First-principles data

Cr5Rh6Sn [Immm] by r2SCAN meta-GGA -> mean net atomic charge of Cr from Bader analysis 0.84 e, mean net atomic charge of Rh from Bader analysis -0.78 e, mean net atomic charge of Sn from Bader analysis 0.51 e
La$_8$PdAg$_2$ [C2/m, monoclinic] by r2SCAN meta-GGA -> mean net atomic charge of La from Bader analysis 0.70 e, mean net atomic charge of Pd from Bader analysis -2.04 e, mean net atomic charge of Ag from Bader analysis -1.77 e
NbIrP [P-62m] by r2SCAN meta-GGA -> mean net atomic charge of Nb from Bader analysis 1.38 e, mean net atomic charge of Ir from Bader analysis -0.77 e, mean net atomic charge of P from Bader analysis -0.61 e
Zr$_2$Mn$_4$P$_3$ [P$\bar{6}$2m, hexagonal] by r2SCAN meta-GGA -> mean net atomic charge of Zr from Bader analysis 1.60 e, mean net atomic charge of Mn from Bader analysis 0.32 e, mean net atomic charge of P from Bader analysis -1.49 e
CsAg2TcCl8 [P-1] by r2SCAN+rVV10 -> mean net atomic charge of Cs from Bader analysis 0.89 e, mean net atomic charge of Ag from Bader analysis 0.74 e, mean net atomic charge of Tc from Bader analysis 1.72 e, mean net atomic charge of Cl from Bader analysis -0.51 e
MgZnGa4 [P-1] by r2SCAN meta-GGA -> mean net atomic charge of Mg from Bader analysis 1.56 e, mean net atomic charge of Zn from Bader analysis -0.11 e, mean net atomic charge of Ga from Bader analysis -0.36 e
Sr$_4$OF$_6$ [P4$_2$/nmc, tetragonal] by r2SCAN meta-GGA -> mean net atomic charge of Sr from Bader analysis 1.68 e, mean net atomic charge of O from Bader analysis -1.52 e, mean net atomic charge of F from Bader analysis -0.86 e
LaSc$_2$Zr [P4/mmm, tetragonal] by r2SCAN meta-GGA -> mean net atomic charge of La from Bader analysis -0.26 e, mean net atomic charge of Sc from Bader analysis 0.81 e, mean net atomic charge of Zr from Bader analysis -1.36 e
Mg3Sc2TaN6 [C2/m] by r2SCAN meta-GGA -> mean net atomic charge of Mg from Bader analysis 1.72 e, mean net atomic charge of Sc from Bader analysis 1.89 e, mean net atomic charge of Ta from Bader analysis 2.58 e, mean net atomic charge of N from Bader analysis -1.92 e
Dy$_2$OSeF$_2$ [P6$_3$/m, hexagonal] by r2SCAN meta-GGA -> mean net atomic charge of Dy from Bader analysis 2.18 e, mean net atomic charge of O from Bader analysis -1.39 e, mean net atomic charge of Se from Bader analysis -1.32 e, mean net atomic charge of F from Bader analysis -0.82 e
La$_5$IrS$_4$ [I4/mmm, tetragonal] by r2SCAN+rVV10 -> mean net atomic charge of La from Bader analysis 1.58 e, mean net atomic charge of Ir from Bader analysis -1.78 e, mean net atomic charge of S from Bader analysis -1.53 e
Nb$_3$Co$_5$ [Cmmm, orthorhombic] by r2SCAN meta-GGA -> mean net atomic charge of Nb from Bader analysis 1.05 e, mean net atomic charge of Co from Bader analysis -0.63 e